crystal  symmetry  case  functional  remark  result
intermetallic Y3Ru2Ni  P4/mmm  -  PBEsol  -  lowest optical phonon at the zone centre (negative if imaginary) 66.26 cm⁻¹
intermetallic La5FeAg2(010) slab  Pbam  t_film = 12.2 Å  HSE06  doubtful: it includes the strain energy of another functional's geometry  surface energy 0.60 J/m2
intermetallic Ni3CuSn3(010) slab  Cm  t_film = 4.0 Å  LDA  -  work function 4.78 eV
ZnS (zinc sulfide)  Cm  Se_Zn defect (site 2 of 5), 1 of 15 replaced  r2SCAN+rVV10  -  substitution energy 3.95 eV